Simulation summary

Formula	Space group	Case	Theory	Result
CrB-type YGe	Cmcm	-	HSE	V/N 22.6 A^3/atom
SiP	-	two-dimensional (2D) nanosheet, double layer, 180° relative rotation, P facing a hollow of the other layer	r2SCAN+D3(BJ)	ionization potential 5.63 eV